Simulation summary

Q: What does PET-OMAD-S (machine-learned potential) give for La3Pd6Zn2Al (P-3m1)?
A: The energy of formation is -0.7 eV/atom.

Task: estimate the HSE06 result for the (100) face of BaPt2Al2 (P4/nmm, no. 129) (11.1 Å film).
Answer: density of states within about 0.2 eV of the Fermi level 0.418 states/eV per atom

Q: What does PBEsol give for the (11-20) face of CdZn3Se3Te (P3m1, no. 156) (4.1 Å film)?
A: The electron affinity is 3.3 eV.

Q: What does PBEsol give for Zn substituting for Ga (site 2 of 2) in AgGa2Se4 (I-4) (1 in 10)?
A: The lattice constant a is 5.534 Å, the lattice constant c is 10.89 Å, the mean distance from the doped site to its 4 nearest neighbours is 2.446 Å and the change in volume per atom is -0.739 %.